[HSE12s] intermetallic La5FeAg2, (010) surface slab, about 12 Å thick (on the ordered crystal's own axes): work function = 3.01 eV
[HSE06] LaScNi2Si2 (space group P-3m1), (11-20) surface, 8.2 Å film: calculated band gap = 0.00 eV
[r2SCAN+SOC] PdAsS (space group P2_13, no. 198) (remark: doubtful: it includes the strain energy of another functional's geometry): formation energy = -0.43 eV per atom
[r2SCAN] tantalum niobium boride Ta3Nb3B8 (space group P-1, no. 2): formation energy = -0.83 eV per atom
[r2SCAN] intermetallic LaAg2Sn (space group P6_3/mmc, no. 194), (10-10)-oriented surface, 12.4 Å film: work function = 3.14 eV
[HSE06] potassium sodium chromium hydride K2NaCrH6 (space group Fm-3m, no. 225), (110)-oriented surface, 8.5 Å film: largest spin moment on one atom = 3.026 μB
[PBEsol] iridium tungsten oxide Ir3WO8 (space group Immm, no. 71) (remark: doubtful: the cell and its end members may not have kept one structure): energy of mixing from IrO2 and WO2 in the P42/mnm structure = -6.177 meV/atom
[HSE06] Ti5Au2Al (space group I4/mmm), (100) surface, 8.0 Å film: work function = 4.02 eV